DFT-r2SCAN predicts that monoclinic Sc6SnGe2Te3 (space group C2/m, monoclinic) has a Sc 3d orbital occupancy per atom of 1.8, a normalized first moment of the occupied Sc 3d projected density of states about EF of -2.09 eV, a Sn 5s orbital occupancy per atom of 1.5, a normalized first moment of the occupied Sn 5s projected density of states about EF of -7.24 eV, a Sn 5p orbital occupancy per atom of 3.3 and a normalized first moment of the occupied Sn 5p projected density of states about EF of -1.62 eV.
r2SCAN+rVV10 predicts that trigonal ordered Cs0.5Rb0.5PbSb (space group P3m1, trigonal) has a Pb 6p orbital occupancy per atom of 2.5, an occupied Pb 6p band centre relative to the VBM of -2.30 eV, a Sb 5s orbital occupancy per atom of 1.7, an occupied Sb 5s band centre relative to the VBM of -8.75 eV, a Sb 5p orbital occupancy per atom of 3.7 and an occupied Sb 5p band centre relative to the VBM of -1.91 eV.
r2SCAN+rVV10 predicts that monoclinic Rh2SeSBr2 (space group Cm, monoclinic) has a Rh 4d orbital occupancy per atom of 7.9, an occupied Rh 4d band centre relative to the VBM of -2.48 eV, a Se 4p orbital occupancy per atom of 4.1, an occupied Se 4p band centre relative to the VBM of -3.54 eV, a S 3p orbital occupancy per atom of 4.2 and an occupied S 3p band centre relative to the VBM of -3.73 eV.
r2SCAN+U gives Y2CoRuO6 (space group P21/c) an Y 4d orbital occupancy per atom of 1.2, an occupied Y 4d band centre relative to the VBM of -4.64 eV, a Co 3d orbital occupancy per atom of 7.2, an occupied Co 3d band centre relative to the VBM of -3.69 eV, a Ru 4d orbital occupancy per atom of 5.9 and an occupied Ru 4d band centre relative to the VBM of -3.88 eV.
r2SCAN+U gives monoclinic CrV2(PO4)3 (space group C2/c, monoclinic) an O 2p orbital occupancy per atom of 5.0 and an occupied O 2p band centre relative to the VBM of -4.78 eV.
DFT-r2SCAN gives monoclinic Sr3Pd4Ge2 (space group C2/m, monoclinic) a Pd 4d orbital occupancy per atom of 9.5, a normalized first moment of the occupied Pd 4d projected density of states about EF of -3.04 eV, a Ge 4s orbital occupancy per atom of 1.6, a normalized first moment of the occupied Ge 4s projected density of states about EF of -8.66 eV, a Ge 4p orbital occupancy per atom of 3.3 and a normalized first moment of the occupied Ge 4p projected density of states about EF of -2.75 eV.
DFT-r2SCAN gives orthorhombic BaAuSn4 (space group Cmcm, orthorhombic) a Sn 5p orbital occupancy per atom of 2.7 and a normalized first moment of the occupied Sn 5p projected density of states about EF of -2.61 eV.
DFT-r2SCAN gives MoNiP8 (space group P-31c) a Mo 4d orbital occupancy per atom of 5.6, a normalized first moment of the occupied Mo 4d projected density of states about EF of -2.80 eV, a Ni 3d orbital occupancy per atom of 8.7, a normalized first moment of the occupied Ni 3d projected density of states about EF of -3.35 eV, a P 3p orbital occupancy per atom of 3.4 and a normalized first moment of the occupied P 3p projected density of states about EF of -5.11 eV.
DFT-r2SCAN gives MnCuAuZn (space group F-43m) a Zn 3d orbital occupancy per atom of 10 and a normalized first moment of the occupied Zn 3d projected density of states about EF of -7.67 eV.
DFT-r2SCAN predicts that rhombohedral LaPd4In3 (space group R-3m, rhombohedral) has an In 5s orbital occupancy per atom of 1.1, a normalized first moment of the occupied In 5s projected density of states about EF of -6.10 eV, an In 5p orbital occupancy per atom of 2.0 and a normalized first moment of the occupied In 5p projected density of states about EF of -3.26 eV.
DFT-r2SCAN gives tetragonal Nb2WFe (space group P4/mmm, tetragonal) a Nb 4d orbital occupancy per atom of 4.3, a normalized first moment of the occupied Nb 4d projected density of states about EF of -2.38 eV, a W 5d orbital occupancy per atom of 5.0, a normalized first moment of the occupied W 5d projected density of states about EF of -2.26 eV, a Fe 3d orbital occupancy per atom of 6.7 and a normalized first moment of the occupied Fe 3d projected density of states about EF of -2.26 eV.
r2SCAN+rVV10 predicts that triclinic C5H8LiNO4 (space group P1, triclinic) has a C 2p orbital occupancy per atom of 2.4, an occupied C 2p band centre relative to the VBM of -4.73 eV, an O 2p orbital occupancy per atom of 4.8, an occupied O 2p band centre relative to the VBM of -2.60 eV, a N 2p orbital occupancy per atom of 3.9 and an occupied N 2p band centre relative to the VBM of -6.74 eV.
DFT-r2SCAN gives La2Zr2O7 pyrochlore a La 5d orbital occupancy per atom of 1.1, an occupied La 5d band centre relative to the VBM of -2.25 eV, a La 4f orbital occupancy per atom of 0.2, an occupied La 4f band centre relative to the VBM of -1.23 eV, a Zr 4d orbital occupancy per atom of 1.7 and an occupied Zr 4d band centre relative to the VBM of -2.63 eV.
r2SCAN+rVV10 gives orthorhombic Cs2SnI3Cl (space group Immm, orthorhombic) a Cs 5p orbital occupancy per atom of 6.0, an occupied Cs 5p band centre relative to the VBM of -8.90 eV, a Sn 5s orbital occupancy per atom of 1.9, an occupied Sn 5s band centre relative to the VBM of -5.98 eV, a Sn 5p orbital occupancy per atom of 1.6 and an I 5p orbital occupancy per atom of 5.5.
DFT-r2SCAN predicts that tetragonal La3MgPd2 (space group P4/mmm, tetragonal) has a La 5d orbital occupancy per atom of 2.3, a normalized first moment of the occupied La 5d projected density of states about EF of -1.88 eV, a La 4f orbital occupancy per atom of 0.2, a normalized first moment of the occupied La 4f projected density of states about EF of -1.75 eV, a Pd 4d orbital occupancy per atom of 9.2 and a normalized first moment of the occupied Pd 4d projected density of states about EF of -3.28 eV.
DFT-r2SCAN predicts that orthorhombic FeRh4Pt5 (space group Pmmm, orthorhombic) has a Fe 3d orbital occupancy per atom of 6.4, a normalized first moment of the occupied Fe 3d projected density of states about EF of -3.59 eV, a Rh 4d orbital occupancy per atom of 8.2, a normalized first moment of the occupied Rh 4d projected density of states about EF of -2.76 eV, a Pt 5d orbital occupancy per atom of 8.9 and a normalized first moment of the occupied Pt 5d projected density of states about EF of -3.79 eV.
DFT-r2SCAN predicts that SrPtAl3 (space group Pnma) has a Pt 5d orbital occupancy per atom of 9.1, a normalized first moment of the occupied Pt 5d projected density of states about EF of -4.41 eV, an Al 3p orbital occupancy per atom of 2.3 and a normalized first moment of the occupied Al 3p projected density of states about EF of -3.06 eV.
DFT-r2SCAN gives orthorhombic ordered Cs0.75Na0.25Sn (space group Cmcm, orthorhombic) a Cs 5p orbital occupancy per atom of 6.0, an occupied Cs 5p band centre relative to the VBM of -9.91 eV, a Sn 5s orbital occupancy per atom of 1.6, an occupied Sn 5s band centre relative to the VBM of -6.12 eV, a Sn 5p orbital occupancy per atom of 3.0 and an occupied Sn 5p band centre relative to the VBM of -1.32 eV.
DFT-r2SCAN predicts that Li3PrSb2 (space group P-3m1) has a Pr 5d orbital occupancy per atom of 2.0, a Sb 5s orbital occupancy per atom of 1.6, a normalized first moment of the occupied Sb 5s projected density of states about EF of -9.22 eV, a Sb 5p orbital occupancy per atom of 4.4 and a normalized first moment of the occupied Sb 5p projected density of states about EF of -2.36 eV.
DFT-r2SCAN gives triclinic AcBN2 (space group P-1, triclinic) an Ac 6d orbital occupancy per atom of 1.2, an occupied Ac 6d band centre relative to the VBM of -2.39 eV, an Ac 5f orbital occupancy per atom of 0.4, an occupied Ac 5f band centre relative to the VBM of -1.96 eV, a B 2p orbital occupancy per atom of 1.2 and an occupied B 2p band centre relative to the VBM of -4.15 eV.
r2SCAN+rVV10 predicts that monoclinic Li2Pb3CeSe6 (space group C2/m, monoclinic) has a Se 4p orbital occupancy per atom of 4.7 and an occupied Se 4p band centre relative to the VBM of -2.11 eV.
DFT-r2SCAN predicts that orthorhombic MgRh2P (space group Cmcm, orthorhombic) has a Rh 4d orbital occupancy per atom of 8.5, a normalized first moment of the occupied Rh 4d projected density of states about EF of -2.89 eV, a P 3p orbital occupancy per atom of 3.5 and a normalized first moment of the occupied P 3p projected density of states about EF of -5.56 eV.
DFT-r2SCAN predicts that cubic ScNi4Rh (space group F-43m, cubic) has a Sc 3d orbital occupancy per atom of 1.9, a normalized first moment of the occupied Sc 3d projected density of states about EF of -2.39 eV, a Ni 3d orbital occupancy per atom of 8.8, a normalized first moment of the occupied Ni 3d projected density of states about EF of -2.07 eV, a Rh 4d orbital occupancy per atom of 8.4 and a normalized first moment of the occupied Rh 4d projected density of states about EF of -2.32 eV.
DFT-r2SCAN predicts that tetragonal Ba3Er2O5Cl2 (space group I4/mmm, tetragonal) has a Cl 3p orbital occupancy per atom of 5.7 and an occupied Cl 3p band centre relative to the VBM of -2.76 eV.
r2SCAN+rVV10 gives rhombohedral Y2InSe (space group R-3m, rhombohedral) a Se 4p orbital occupancy per atom of 4.6 and a normalized first moment of the occupied Se 4p projected density of states about EF of -4.87 eV.
r2SCAN+rVV10 predicts that Ag6I5Cl (space group P3m1) has an Ag 4d orbital occupancy per atom of 9.9, an occupied Ag 4d band centre relative to the VBM of -3.14 eV, an I 5p orbital occupancy per atom of 5.4, an occupied I 5p band centre relative to the VBM of -2.27 eV, a Cl 3p orbital occupancy per atom of 5.6 and an occupied Cl 3p band centre relative to the VBM of -3.28 eV.
r2SCAN+U gives Tl4Mg3MnF12 (space group Im-3m) a Tl 6s orbital occupancy per atom of 1.9, an occupied Tl 6s band centre relative to the VBM of -2.35 eV, a Tl 6p orbital occupancy per atom of 0.5, an occupied Tl 6p band centre relative to the VBM of -3.94 eV, a Mn 3d orbital occupancy per atom of 5.1 and an occupied Mn 3d band centre relative to the VBM of -1.47 eV.
r2SCAN+rVV10 gives rhombohedral K3Tl3CaI8 (space group R-3m, rhombohedral) a K 3p orbital occupancy per atom of 6.0, an occupied K 3p band centre relative to the VBM of -12.93 eV, a Tl 6s orbital occupancy per atom of 2.0, an occupied Tl 6s band centre relative to the VBM of -3.79 eV, a Tl 6p orbital occupancy per atom of 0.9 and an I 5p orbital occupancy per atom of 5.5.
DFT-r2SCAN gives CaLaPd10 (space group Pmmm) a La 5d orbital occupancy per atom of 1.8, a normalized first moment of the occupied La 5d projected density of states about EF of -2.70 eV, a La 4f orbital occupancy per atom of 0.2, a normalized first moment of the occupied La 4f projected density of states about EF of -2.05 eV, a Pd 4d orbital occupancy per atom of 9.3 and a normalized first moment of the occupied Pd 4d projected density of states about EF of -2.60 eV.
DFT-r2SCAN gives hexagonal PrRu3B2 (space group P6/mmm, hexagonal) a Pr 5d orbital occupancy per atom of 2.1, a normalized first moment of the occupied Pr 5d projected density of states about EF of -2.45 eV, a Ru 4d orbital occupancy per atom of 7.2, a normalized first moment of the occupied Ru 4d projected density of states about EF of -2.46 eV, a B 2p orbital occupancy per atom of 2.3 and a normalized first moment of the occupied B 2p projected density of states about EF of -3.69 eV.
DFT-r2SCAN predicts that rhombohedral La3Pd8Au (space group R3m, rhombohedral) has an Au 5d orbital occupancy per atom of 9.7 and a normalized first moment of the occupied Au 5d projected density of states about EF of -4.18 eV.
DFT-r2SCAN predicts that monoclinic FrS2AtO8 (space group C2/m, monoclinic) has a S 3p orbital occupancy per atom of 1.2, an occupied S 3p band centre relative to the VBM of -6.21 eV, an At 6p orbital occupancy per atom of 3.2, an occupied At 6p band centre relative to the VBM of -2.72 eV, an O 2p orbital occupancy per atom of 4.8 and an occupied O 2p band centre relative to the VBM of -3.09 eV.